Calculated properties

| compound | symmetry | system | functional | remark | result |
|---|---|---|---|---|---|
| HfFe4Pd | F-43m | neutral Fe vacancy, 24-atom cell | r2SCAN+rVV10 | - | density of states within about 0.4 eV of the Fermi level 0.685 states/eV per atom; spin polarisation near the Fermi level -53.84 %; net spin moment of the cell 36.42 μB; largest spin moment on one atom 2.775 μB |
| A15 Ti3Ir | Pm-3n | Mg substituting for Ir, 12.5% Mg | DFT (PBEsol) | - | density of states within about 0.4 eV of the Fermi level 1.332 states/eV per atom |
| Sc10In3Sb3 | P-62m | Ti substituting for Sc (next to 3 In, 3 Sb and 2 Sc), 1 in 20 | DFT (r2SCAN) | - | density of states within about 0.4 eV of the Fermi level 0.696 states/eV per atom; spin polarisation near the Fermi level 3.79 %; net spin moment of the cell 3.847 μB; largest spin moment on one atom 1.271 μB |
| La6Bi3SbTe2 | C2/m | - | MGGAC | - | density of states within about 0.4 eV of the Fermi level 0.375 states/eV per atom |
| AgAl2Ni | P4/mmm, #123 | platinum replacing nickel, 1/8 substitution | DFT-LDA | - | density of states within about 0.4 eV of the Fermi level 0.275 states/eV per atom |
| V6GeSb | Pm-3 | Zn substituting for Ge, 1 in 4 | r2SCAN-L | - | density of states within about 0.4 eV of the Fermi level 1.209 states/eV per atom |
| Ag4Au5In3 | Cm, #8 | - | DFT (r2SCAN) | doubtful | density of states within about 0.4 eV of the Fermi level 0.251 states/eV per atom |
| AgGe4Pt3Sr2 | C222, #21 | - | DFT (PBEsol) | - | density of states within about 0.4 eV of the Fermi level 0.454 states/eV per atom |